DFT results

r2SCAN run on Fe3Al intermetallic (I4/mmm) finished: maximum local magnetic moment = 2.64 μB, saturation magnetisation μ_0M_s = 1.78 T, unsigned degree of spin polarisation at E_F = 34 %, energy of the lowest non-ferromagnetic order relative to the ferromagnetic state = 150 meV per magnetic atom [measured: Fe3Al (D03, Fm-3m): ordered moment 1.46 μB (for Fe, Fe1 site); Fe3Al (Fm-3m): saturation magnetisation 1.1 T (293 K)]
r2SCAN run on Mo2ZnGa7 intermetallic (R-3m) (remark: the magnetic order is undecided) finished: maximum local magnetic moment = 0.08 μB, saturation magnetisation μ_0M_s = 0.03 T, unsigned degree of spin polarisation at E_F = 16 %, energy of the lowest non-ferromagnetic order relative to the ferromagnetic state = 2 meV per magnetic atom
r2SCAN run on NdGdO3 (neodymium gadolinium oxide) (Pna2_1) (remark: 4f moments left out) finished: maximum local magnetic moment = 6.84 μB, saturation magnetisation μ_0M_s = 0.00 T, energy of the lowest non-ferromagnetic order relative to the ferromagnetic state = -1 meV per magnetic atom
r2SCAN+U run on CrTiNbO6 (chromium titanium niobium oxide) (P-42_1m) (remark: the magnetic order is undecided) finished: maximum local magnetic moment = 2.43 μB, saturation magnetisation μ_0M_s = 0.36 T, energy of the lowest non-ferromagnetic order relative to the ferromagnetic state = 0.0 meV per magnetic atom
r2SCAN run on Tl2MgNiAl10F36 (P3m1) (remark: the magnetic order is undecided) finished: maximum local magnetic moment = 1.74 μB, saturation magnetisation μ_0M_s = 0.03 T, energy of the lowest non-ferromagnetic order relative to the ferromagnetic state = 0.0 meV per magnetic atom
r2SCAN run on ScIr3B (scandium iridium boride) (P4/mbm) (remark: the magnetic order is undecided) finished: maximum local magnetic moment = 0.22 μB, saturation magnetisation μ_0M_s = 0.00 T, unsigned degree of spin polarisation at E_F = 0.00 %, energy of the lowest non-ferromagnetic order relative to the ferromagnetic state = -3 meV per magnetic atom
r2SCAN run on NiVTeBr2 (P-3m1) (remark: the magnetic order is undecided) finished: maximum local magnetic moment = 2.56 μB, saturation magnetisation μ_0M_s = 0.00 T, unsigned degree of spin polarisation at E_F = 0.00 %, energy of the lowest non-ferromagnetic order relative to the ferromagnetic state = -18 meV per magnetic atom
r2SCAN+U run on Mg4WO5 (magnesium tungsten oxide) (R-3m) (remark: the magnetic order is undecided) finished: maximum local magnetic moment = 0.17 μB, saturation magnetisation μ_0M_s = 0.00 T, unsigned degree of spin polarisation at E_F = 0.00 %, energy of the lowest non-ferromagnetic order relative to the ferromagnetic state = -2 meV per magnetic atom
r2SCAN run on AgNiCoPdO4 (P2/m) finished: maximum local magnetic moment = 0.99 μB, saturation magnetisation μ_0M_s = 0.00 T, unsigned degree of spin polarisation at E_F = 0.00 %, energy of the lowest non-ferromagnetic order relative to the ferromagnetic state = -6 meV per magnetic atom
r2SCAN run on Zn3Mn2FeSn6N12 (I-4) (remark: the magnetic order is undecided) finished: maximum local magnetic moment = 3.85 μB, saturation magnetisation μ_0M_s = 0.20 T, unsigned degree of spin polarisation at E_F = 82 %, energy of the lowest non-ferromagnetic order relative to the ferromagnetic state = -164 meV per magnetic atom
r2SCAN+U run on Y3Ga3Cr2O12 (yttrium gallium chromium oxide) (Ia-3d) (remark: the magnetic order is undecided) finished: maximum local magnetic moment = 2.47 μB, saturation magnetisation μ_0M_s = 0.00 T, energy of the lowest non-ferromagnetic order relative to the ferromagnetic state = 0.0 meV per magnetic atom
r2SCAN+U run on FeAl2(PO4)3 (R-3c) (remark: the magnetic order is undecided) finished: maximum local magnetic moment = 4.10 μB, saturation magnetisation μ_0M_s = 0.29 T, energy of the lowest non-ferromagnetic order relative to the ferromagnetic state = 0.0 meV per magnetic atom